HSE06 run on Ga6AlSb7 (P1), neutral Ga-on-Sb antisite (site 2 of 7), 28-atom cell, from the pure elements (remark: doubtful: it includes the strain energy of another functional's geometry) finished: defect formation enthalpy ΔH_f = 1.88 eV
PBEsol run on trigonal S4 Se3 Te1 Zn8 (P3m1), Vac_S× defect (site 3 of 4), 48-atom cell, from the pure elements finished: defect formation enthalpy ΔH_f = 3.77 eV
r2SCAN run on tetragonal tin germanide (Sn₅Ge₁₁) (P4̄m2), Vac_Sn× defect (site 3 of 3), 32-atom cell, Sn-rich (remark: doubtful) finished: defect formation enthalpy ΔH_f = 1.86 eV
PBEsol run on LaYPd5Ga2 (P4/mmm), neutral La-on-Y antisite, 36-atom cell, from the pure elements finished: defect formation enthalpy ΔH_f = 0.03 eV
optB88-vdW run on Mg2In9Ga (P4/mmm), neutral In interstitial, 24-atom cell, from the pure elements (remark: doubtful: it includes the strain energy of another functional's geometry) finished: defect formation enthalpy ΔH_f = 1.01 eV
LDA run on orthorhombic Pb7 S5 Se1 Te1 (Imm2), Te_Pb× defect (site 7 of 7), 28-atom cell, from the pure elements (remark: doubtful: it includes the strain energy of another functional's geometry) finished: defect formation enthalpy ΔH_f = 1.93 eV
r2SCAN+rVV10 run on tetragonal beryllium cadmium selenide (BeCdSe₂) (P4̄m2), Vac_Se× defect, 32-atom cell, from the pure elements finished: defect formation enthalpy ΔH_f = 2.68 eV
r2SCAN+SOC run on tetragonal strontium platinum nickel germanide (Sr₂PtNi₃Ge₄) (P4̄m2), Srᵢ× defect, 30-atom cell, from the pure elements (remark: doubtful: it includes the strain energy of another functional's geometry) finished: defect formation enthalpy ΔH_f = 3.70 eV
r2SCAN run on orthorhombic rhodium copper boride (Rh₄Cu₂B₃) (Amm2), B_Rh× defect (site 3 of 4), 36-atom cell, from the pure elements finished: defect formation enthalpy ΔH_f = 3.78 eV
r2SCAN run on cubic perovskite strontium titanium oxide, Liᵢ× defect, 40-atom cell, from the pure elements (remark: doubtful: the cell's symmetry or starting geometry may have kept it from a lower structure) finished: defect formation enthalpy ΔH_f = 0.93 eV
WC run on tetragonal calcium palladium platinum germanide (CaPdPtGe₂) (I4̄m2), Vac_Pt× defect, 25-atom cell, from the pure elements (remark: doubtful: it includes the strain energy of another functional's geometry) finished: defect formation enthalpy ΔH_f = 1.31 eV
HSE06 run on tetragonal ScZrBi intermetallic (I4/mmm), Vac_Sc× defect, 30-atom cell, from the pure elements (remark: doubtful: it includes the strain energy of another functional's geometry) finished: defect formation enthalpy ΔH_f = 1.73 eV
r2SCAN+rVV10 run on tetragonal zirconium ruthenium germanide (Zr₂RuGe₂) (P4/mbm), Vac_Zr× defect, 30-atom cell, from the pure elements finished: defect formation enthalpy ΔH_f = 3.51 eV
PET-OMat-S (machine-learned potential) run on tetragonal HfPtPdCu intermetallic (I4̄m2), Pd_Pt× defect, 32-atom cell, from the pure elements finished: defect formation enthalpy ΔH_f = 0.51 eV
MS1 run on monoclinic Hf1 Sb1 Te1 (C2/m), Vac_Hf× defect, 30-atom cell, from the pure elements (remark: doubtful: it includes the strain energy of another functional's geometry) finished: defect formation enthalpy ΔH_f = 3.44 eV
PET-OMAD-S (machine-learned potential) run on monoclinic scandium hafnium niobium nitride (Sc₂Hf₃NbN₆) (C2/m), Sc_Hf× defect (site 2 of 2), 36-atom cell, from the pure elements finished: defect formation enthalpy ΔH_f = -0.48 eV
r2SCAN+SOC run on ScRhZn4 (F-43m), neutral Sc vacancy, 24-atom cell, from the pure elements finished: defect formation enthalpy ΔH_f = 4.20 eV
r2SCAN run on quadruple perovskite Fe₄Cu₃CdO₁₂, Vac_Fe× defect, 40-atom cell, from the pure elements finished: defect formation enthalpy ΔH_f = 5.43 eV
PBEsol run on triclinic vanadium niobium oxide (VNb₄O₁₂) (P1), Fᵢ× defect, 34-atom cell, from the pure elements finished: defect formation enthalpy ΔH_f = -1.75 eV
PBEsol run on monoclinic vanadium tantalum niobium carbide (V₂TaNb₂C₅) (C2/m), Hᵢ× defect, 30-atom cell, from the pure elements finished: defect formation enthalpy ΔH_f = 1.34 eV
HSE06+D3(BJ) run on monoclinic S3 Se4 Sn4 Te1 (Pm), Vac_S× defect (site 1 of 3), 24-atom cell, from the pure elements (remark: doubtful: it includes the strain energy of another functional's geometry) finished: defect formation enthalpy ΔH_f = 1.84 eV
r2SCAN+D3(BJ)-ATM run on triclinic Bi3 Sb1 Sc2 Te9 (P1), Vac_Te× defect (site 6 of 9), 30-atom cell, from the pure elements finished: defect formation enthalpy ΔH_f = 2.13 eV
PBEsol run on monoclinic RuCuAl₆ intermetallic (P2/m), Cu_Ru× defect, 32-atom cell, from the pure elements finished: defect formation enthalpy ΔH_f = 0.77 eV
MS-B86bl run on trigonal ytterbium cadmium antimonide (YbCd₂Sb₂) (P3̄m1), Heᵢ× defect, 30-atom cell, from the pure elements (remark: doubtful: it includes the strain energy of another functional's geometry) finished: defect formation enthalpy ΔH_f = 0.58 eV
HSE06 run on rhombohedral tristrontium dibismuthide (Sr₃Bi₂) (R3̄c), Vac_Bi× defect, 30-atom cell, Bi-rich (remark: doubtful: it includes the strain energy of another functional's geometry) finished: defect formation enthalpy ΔH_f = 3.36 eV
PBEsol run on YHf2N3 (Immm), neutral N vacancy (site 1 of 2), 30-atom cell, from the pure elements finished: defect formation enthalpy ΔH_f = 3.61 eV
r2SCAN+SOC run on trigonal C1 N3 Nb4 Ta4 (P3m1), Vac_N× defect (site 1 of 3), 48-atom cell, from the pure elements (remark: doubtful: it includes the strain energy of another functional's geometry) finished: defect formation enthalpy ΔH_f = 2.85 eV
HSE06 run on trigonal Co₂In₃ intermetallic (P3̄m1), Inᵢ× defect, 30-atom cell, In-rich (remark: doubtful: it includes the strain energy of another functional's geometry) finished: defect formation enthalpy ΔH_f = 0.38 eV
OFR2 run on tetragonal yttrium iridium palladium carbide (Y₂IrPdC) (P4/mmm), Vac_Pd× defect, 40-atom cell, from the pure elements (remark: doubtful: it includes the strain energy of another functional's geometry) finished: defect formation enthalpy ΔH_f = 1.38 eV
MACE-MPA-0 (machine-learned potential) run on monoclinic calcium tin oxide (CaSnO₃) (P2₁/c), Vac_O× defect (next to 2 Ca and 2 Sn), 40-atom cell, from the pure elements finished: defect formation enthalpy ΔH_f = 4.57 eV
PBEsol run on rhombohedral indium gallium antimonide (InGa₃Sb₄) (R3m), Vac_Ga× defect (site 6 of 6), 48-atom cell, from the pure elements finished: defect formation enthalpy ΔH_f = 1.57 eV
vdW-DF2 run on monoclinic indium gallium aluminum nitride (In₆GaAlN₈) (Cm), Vac_N× defect (site 4 of 8), 32-atom cell, from the pure elements (remark: doubtful: it includes the strain energy of another functional's geometry) finished: defect formation enthalpy ΔH_f = 1.72 eV